Within r2SCAN+rVV10, the reaction H(g) + NH2* → NH* + H2(g) (abstraction by a radical) at a surface C atom at a step's edge on 4H-SiC(0001) with bilayer-height steps and H termination away from the reaction site (neighbouring C atom carrying H, lateral cell area 2.62 nm²) is found to have a R(H-H) in the transition-state geometry, new bond of 1.01 Å, a TS bond length of the N–H bond that is cleaved of 1.20 Å and a lower bound on the imaginary vibrational wavenumber of the transition state of 1341 1/cm.